Calculations on a substitutional Zn dopant in c-Si (charge 0, spin 1, about C3v symmetry, nucleus: Si with 4 Si at 2.35 to 2.37 Å, 3.84 Å from the atom with the most spin, mean of 6 alike) with PBEsol on HSE06 geometries (remark: the ground state is unsure; sensitive to the k-mesh; the isotropic part lacks core polarization) yield a ²⁹Si isotropic hyperfine coupling constant of -2.15 MHz and a ²⁹Si anisotropic hyperfine parameter b (with A∥ = a + 2b) of -1.79 MHz.